Cu1 Ge1 Sr1 in P63/mmc, (11-20) face, 4.1 Å film
functional: r2SCAN+SOC
density of states within about 0.2 eV of the Fermi energy: 1.129 states/eV per atom

Ir2Rh in I41/amd, (001) surface, 11.4 Å film
functional: optB88-vdW
density of states within about 0.2 eV of the Fermi energy: 1.131 states/eV per atom